Computed values

According to HSEsol, monoclinic Co3Rh2PtNi2 (#8) has a mean density of states in a window of roughly ±0.2 eV centred on EF of 0.396 states/eV per atom, a spin polarization P close to the Fermi level of -41.58 % and a largest on-site spin moment of 2.277 Bohr magnetons.